Calculated properties

amorphous SiO2 with 4.1 OH per nm², band of the scissor of CH2 bonded to C and O (mixed with the antisymmetric deformation of CH3 bonded to C; one mode per cell) at the reacting site after the step O-H* + SiMe3(OEt) → O-SiMe2(OEt)* + CH4, 1.5 nm² cell / DFT (PBEsol) (remark: not checked against measurements; one small patch, and a learned potential made the glass; the product may have lower forms) / integrated IR absorption intensity per cell, polarised along the surface normal 1.3 km/mol